O dangling bond (backed by one Si) near the interface of amorphous SiO2 on monolayer MoS2, 1.1 Å deep in a-SiO2, measured from interface 1; HISS (remark: one site in one model; shallow levels aren't counted; includes a wider rearrangement of the stack; a charge that is stable in HSE06 wasn't tried in r2SCAN; the defect moves or rebonds away from this site); stable charge q (E_F at the ML MoS2 VBM) 1 e; energetically favored charge state for a Fermi energy at the bottom of the conduction band of single-layer MoS2 -1 e